First-principles data

With r2SCAN meta-GGA, we obtain for the (10-12) surface of Sc3C2 in P3m1 a surface energy of 1.30 J/m².